DFT results

At the DFT (r2SCAN) level, rhombohedral MoV₃Ta₂ in #166 shows an absorptive part of the interband relative permittivity at 0.5 eV of 48, an absorptive part of the interband relative permittivity at 0.75 eV of 37, an absorptive part of the interband relative permittivity at 1 eV of 36, an absorptive part of the interband relative permittivity at 1.25 eV of 37, an absorptive part of the interband relative permittivity at 1.5 eV of 42 and an absorptive part of the interband relative permittivity at 2 eV of 38.

At the DFT (r2SCAN) level, RhCu8Zn6 in R-3 shows an absorptive part of the interband relative permittivity at 3 eV of 8.6 and an absorptive part of the interband relative permittivity at 5 eV of 6.4.

According to DFT (r2SCAN), hexagonal Sn₂Rh₃Ca in #191 has an absorptive part of the interband relative permittivity at 0.5 eV of 32, an absorptive part of the interband relative permittivity at 0.75 eV of 15, an absorptive part of the interband relative permittivity at 1 eV of 19, an absorptive part of the interband relative permittivity at 1.25 eV of 28, an absorptive part of the interband relative permittivity at 1.5 eV of 23 and an absorptive part of the interband relative permittivity at 2 eV of 12.

According to DFT (r2SCAN), rhombohedral AlCuPtBa in #160 has an absorptive part of the interband relative permittivity at 3 eV of 5.3 and an absorptive part of the interband relative permittivity at 5 eV of 3.9.

At the DFT (r2SCAN) level, rhombohedral Hf₃N in #167 shows an absorptive part of the interband relative permittivity at 0.5 eV of 23, an absorptive part of the interband relative permittivity at 0.75 eV of 25, an absorptive part of the interband relative permittivity at 1 eV of 23, an absorptive part of the interband relative permittivity at 1.25 eV of 23, an absorptive part of the interband relative permittivity at 1.5 eV of 25 and an absorptive part of the interband relative permittivity at 2 eV of 18.

At the DFT (r2SCAN) level, cubic AgCuZrMg in #216 shows an absorptive part of the interband relative permittivity at 0.5 eV of 49, an absorptive part of the interband relative permittivity at 0.75 eV of 40, an absorptive part of the interband relative permittivity at 1 eV of 31, an absorptive part of the interband relative permittivity at 1.25 eV of 25, an absorptive part of the interband relative permittivity at 1.5 eV of 18 and an absorptive part of the interband relative permittivity at 2 eV of 14.

According to r2SCAN+rVV10, trigonal Y₂N in #164 has an absorptive part of the interband relative permittivity at 0.5 eV of 19, an absorptive part of the interband relative permittivity at 0.75 eV of 20, an absorptive part of the interband relative permittivity at 1 eV of 16, an absorptive part of the interband relative permittivity at 1.25 eV of 14, an absorptive part of the interband relative permittivity at 1.5 eV of 12 and an absorptive part of the interband relative permittivity at 2 eV of 4.3.

According to r2SCAN+rVV10, hexagonal SrSb in #189 has an absorptive part of the interband relative permittivity at 0.5 eV of 0.00, an absorptive part of the interband relative permittivity at 0.75 eV of 0.00, an absorptive part of the interband relative permittivity at 1 eV of 0.03, an absorptive part of the interband relative permittivity at 1.25 eV of 0.45, an absorptive part of the interband relative permittivity at 1.5 eV of 12 and an absorptive part of the interband relative permittivity at 2 eV of 14.

At the DFT (r2SCAN) level, tetragonal RhZrHfSc in #99 shows an absorptive part of the interband relative permittivity at 0.5 eV of 69, an absorptive part of the interband relative permittivity at 0.75 eV of 49, an absorptive part of the interband relative permittivity at 1 eV of 35, an absorptive part of the interband relative permittivity at 1.25 eV of 32, an absorptive part of the interband relative permittivity at 1.5 eV of 27 and an absorptive part of the interband relative permittivity at 2 eV of 20.

At the DFT (r2SCAN) level, cubic InPdIrZr in #216 shows an absorptive part of the interband relative permittivity at 0.5 eV of 61, an absorptive part of the interband relative permittivity at 0.75 eV of 61, an absorptive part of the interband relative permittivity at 1 eV of 32, an absorptive part of the interband relative permittivity at 1.25 eV of 13, an absorptive part of the interband relative permittivity at 1.5 eV of 8.0 and an absorptive part of the interband relative permittivity at 2 eV of 13.

At the DFT (r2SCAN) level, orthorhombic AlGaCa₂ in #63 shows an absorptive part of the interband relative permittivity at 3 eV of 8.2 and an absorptive part of the interband relative permittivity at 5 eV of 6.3.

At the DFT (r2SCAN) level, V2W3Mo2 in C2/m shows an absorptive part of the interband relative permittivity at 0.5 eV of 50, an absorptive part of the interband relative permittivity at 0.75 eV of 41, an absorptive part of the interband relative permittivity at 1 eV of 39, an absorptive part of the interband relative permittivity at 1.25 eV of 36, an absorptive part of the interband relative permittivity at 1.5 eV of 31 and an absorptive part of the interband relative permittivity at 2 eV of 25.